Within r²SCAN, Y2MgF8 in C2/m is found to have a V/N of 12.9 Å³ per atom.
Within r²SCAN, Ca$_6$Sn$_2$Ge in P$\bar{6}$2m is found to have a V/N of 30.8 Å³ per atom.
Within r2SCAN+rVV10, SrAg$_2$SnSe$_2$S$_2$ in C2 is found to have a V/N of 24.9 Å³ per atom.
Within r²SCAN, CaAu$_{11}$Si in C2/m is found to have a V/N of 18.7 Å³ per atom.
Sr$_5$Ag$_5$Zn$_2$ in C2/m was studied in r²SCAN, where its V/N equals 28.8 Å³ per atom.
Mg$_2$Zn$_2$In$_3$ in Cmmm was studied in r²SCAN, where its V/N equals 21.2 Å³ per atom.
Within r²SCAN, Y4PtS2 in Cmcm is found to have a V/N of 23.8 Å³ per atom.
Cr$_2$Ru in Fd$\bar{3}$m was studied in r²SCAN, where its V/N equals 12.1 Å³ per atom.
Cs$_3$Ba$_2$PuO$_6$ in C2/m was studied in r²SCAN, where its V/N equals 21.7 Å³ per atom.
Within r²SCAN, Y$_5$Au$_2$Bi in I4/mcm is found to have a V/N of 27.2 Å³ per atom.
RuZn$_5$ in Immm was studied in r²SCAN, where its V/N equals 13.6 Å³ per atom.
Within r²SCAN, CaMgAgAu in F$\bar{4}$3m is found to have a V/N of 21.0 Å³ per atom.
Within r²SCAN, Ti$_4$W$_2$C$_3$S$_3$ in C2/c is found to have a V/N of 12.6 Å³ per atom.
Within r2SCAN+rVV10, CsTl(SH)$_2$ in I4/m is found to have a V/N of 23.4 Å³ per atom.
Within r²SCAN, ZrTiSe in P4/nmm is found to have a V/N of 19.9 Å³ per atom.
Sr2CuH6 in I4/mmm was studied in r²SCAN, where its V/N equals 11.2 Å³ per atom.